{"formula": "triclinic Sn2Fe3Li5O10", "sg": "No. 2", "xc": "r²SCAN+U", "a-axis electron effective mass [m_0]": 20}
{"formula": "tetragonal GaPtNiMg", "sg": "No. 119", "xc": "DFT-r2SCAN", "closest Mg–Ni contact distance [Å]": 2.65, "closest Mg–Pt contact distance [Å]": 2.65, "closest Ni–Ga contact distance [Å]": 2.65}